Calculated properties

We ran ωB97M-V//r2SCAN+rVV10 on SiH2(NHtBu)2 adsorbed on Si(100)-(2×1), with one F on each dimer atom (molecular adsorption, coverage 0.42 nm⁻²) (remark: not checked against measurements) and found that its ΔE_ads (negative means binding) is -0.67 eV.